First-principles data

When Ti4CP2N [P-3m1, No. 164] is calculated with PET-OMAD-S (machine-learned potential), the average volume per atom is 12.0 Å³ per atom.